First-principles data

Cl-passivated Si(110), reaction PH3(g) + Cl* → PH2* + HCl(g) (exchange with a surface group; the two bonds swap partners) at a surface Si atom, 1.25 nm² simulation cell by transition-state theory on ωB97M-V//r²SCAN+rVV10 (remark: not checked against measurements; includes the strain of a crowded layer) -> log₁₀ of the rate of crossing the barrier from the gas, per free site, in s⁻¹, at p = 1 Torr and T = 400 °C -23.3, log₁₀ of the rate of crossing the barrier from the gas, per free site, in s⁻¹, at p = 1 Torr and T = 600 °C -17.5, log₁₀ of the rate of crossing the barrier from the gas, per free site, in s⁻¹, at p = 1 Torr and T = 800 °C -13.9, log₁₀ of the rate of crossing the barrier from the gas, per free site, in s⁻¹, at p = 1 Torr and T = 1000 °C -11.4
α-quartz SiO2(0001) with a surface F density of 9.7 nm⁻², etch step (*O)2SiF2 + H2O(g) → (*O)SiF2(OH) + *OH (H2O breaking the Si-O back bond), lateral cell size: 1.44 nm² by transition-state theory on HSE06-D3(BJ)//r²SCAN+rVV10 (remark: r2SCAN+rVV10 missed its lab check on barriers; a higher saddle may lie on the way) -> base-10 logarithm of the reaction rate in s⁻¹ per unoccupied site, starting from the gaseous reactant at 1 Torr and 25 °C -12.9, base-10 logarithm of the reaction rate in s⁻¹ per unoccupied site, starting from the gaseous reactant at 1 Torr and 250 °C -6.6, base-10 logarithm of the reaction rate in s⁻¹ per unoccupied site, starting from the gaseous reactant at 1 Torr and 600 °C -3.1, log base 10 of the per-second reaction rate constant of the adsorbed species at 25 °C -7.1, log base 10 of the per-second reaction rate constant of the adsorbed species at 250 °C 0.7